r2SCAN+rVV10 run on rhombohedral PaHSeI (space group No. 160) finished: perceptual lightness L* = 57, color coordinate a* = 0.00, b* value = -8, C* value in CIELAB color space = 8
r2SCAN run on K3Nb8O21 (space group P63/mcm) finished: perceptual lightness L* = 45, color coordinate a* = 1, b* value = -6, C* value in CIELAB color space = 6
r2SCAN run on orthorhombic Ca2Pt6GeP (space group No. 59) finished: perceptual lightness L* = 77, color coordinate a* = -3, b* value = -1, C* value in CIELAB color space = 3
r2SCAN run on tetragonal ordered ScIn0.75Ga0.25 (space group No. 123) finished: perceptual lightness L* = 75, color coordinate a* = 0.00, b* value = -2, C* value in CIELAB color space = 3
r2SCAN run on tetragonal SrYIn6 (space group No. 123) finished: perceptual lightness L* = 90, color coordinate a* = -1, b* value = 4, C* value in CIELAB color space = 4
r2SCAN run on Ta2Nb3Mo2 (space group C2/m) finished: perceptual lightness L* = 80, color coordinate a* = 2, b* value = 0.00, C* value in CIELAB color space = 2
r2SCAN run on tetragonal Zr2CoAg (space group No. 123) finished: perceptual lightness L* = 75, color coordinate a* = -1, b* value = 8, C* value in CIELAB color space = 8
r2SCAN run on rhombohedral Ca4RhAg2 (space group No. 166) finished: perceptual lightness L* = 85, color coordinate a* = -3, b* value = 1, C* value in CIELAB color space = 3
r2SCAN run on tetragonal Y2TiNi3Ge4 (space group No. 115) finished: perceptual lightness L* = 74, color coordinate a* = 5, b* value = 2, C* value in CIELAB color space = 5
r2SCAN run on hexagonal Sc3RuIn3Sn2 (space group No. 189) finished: perceptual lightness L* = 77, color coordinate a* = -2, b* value = -3, C* value in CIELAB color space = 3
r2SCAN run on tetragonal Ba5MgIn4 (space group No. 123) finished: perceptual lightness L* = 84, color coordinate a* = -4, b* value = 6, C* value in CIELAB color space = 7
r2SCAN run on tetragonal CaY2Cu (space group No. 123) finished: perceptual lightness L* = 82, color coordinate a* = -4, b* value = 13, C* value in CIELAB color space = 13
r2SCAN run on orthorhombic ordered W0.5Mo0.5C (space group No. 44) finished: perceptual lightness L* = 75, color coordinate a* = 2, b* value = -1, C* value in CIELAB color space = 2
r2SCAN run on orthorhombic HfTi5Ga6 (space group No. 71) finished: perceptual lightness L* = 74, color coordinate a* = 1, b* value = 2, C* value in CIELAB color space = 2
r2SCAN run on tetragonal PtTl2 (space group No. 140) finished: perceptual lightness L* = 84, color coordinate a* = 3, b* value = 4, C* value in CIELAB color space = 4
r2SCAN run on orthorhombic ZrPdZn (space group No. 63) finished: perceptual lightness L* = 76, color coordinate a* = 6, b* value = 0.00, C* value in CIELAB color space = 6